Calculated properties

We ran ωB97M-V/SMD//B3LYP-D4 on the breaking of the Si-N bond of Si(OSiH3)2(NH2)-NHSiH3 by HF together with H3PO4 in water (silicon oxynitride cluster model) (1 M pre-complexed etchant, +3 explicit H2O, associative route) (remark: this method missed its lab check) and found that its Gibbs free energy of TS7 relative to separated reactants (Si–N cleavage, 25 °C) is -24.5 kJ mol⁻¹ and its Gibbs free energy change from the separated reactants to the product complex at 25 °C is -75.9 kJ mol⁻¹.